According to PET-OMat-S+D3(BJ) (machine-learned potential), InGa₃Al₃As₇ (R3m, no. 160) (under biaxial strain of -2.25% in the (0001) plane) has an atomic volume of 22.9 Å³ per atom.